r²SCAN predicts that B solute at the Σ3 (112)[11̄0] STGB in fcc Cu (solute coverage of one atom per 0.63 nm²) (remark: this method missed its lab check) has a segregation energy from an interstitial site in bulk Cu (negative if bound) (most stable site) of -1.09 eV.